First-principles data

Calculations on an As interstitial ($\mathrm{As_{i}}$) in trigonal YOF with HSE yield a nearest-neighbour distance d$_{NN}$ of As (neighbour: O), charge +1 of 1.86 Å and a nearest-neighbour distance d$_{NN}$ of As (neighbour: O), charge -1 of 1.87 Å.
Calculations on an As interstitial ($\mathrm{As_{i}}$) in wurtzite ZnO (No. 186) with HSE yield a nearest-neighbour distance d$_{NN}$ of As (neighbour: O), charge +3 of 1.78 Å, a nearest-neighbour distance d$_{NN}$ of As (neighbour: O), charge +1 of 1.86 Å and a nearest-neighbour distance d$_{NN}$ of As (neighbour: O), charge 0 of 1.78 Å.
Calculations on As replacing Al (AsAl) in α-Al$_2$O$_3$ with HSE yield a nearest-neighbour distance d$_{NN}$ of As (neighbour: O), charge +2 of 1.79 Å, a displacement of As from the lattice site in charge state +2 of 0.07 Å, a nearest-neighbour distance d$_{NN}$ of As (neighbour: O), charge 0 of 2.01 Å, a displacement of As from the lattice site in charge state 0 of 0.10 Å, a nearest-neighbour distance d$_{NN}$ of As (neighbour: O), charge -1 of 1.97 Å and a displacement of As from the lattice site in charge state -1 of 0.62 Å.
Calculations on As replacing In (AsIn) in bixbyite In$_2$O$_3$ (at the 8a Wyckoff position with 6 O nearest neighbours, average distance 2.18 Å) with r²SCAN yield a nearest-neighbour distance d$_{NN}$ of As (neighbour: O), charge +2 of 1.89 Å and a displacement of As from the lattice site in charge state +2 of 0.00 Å.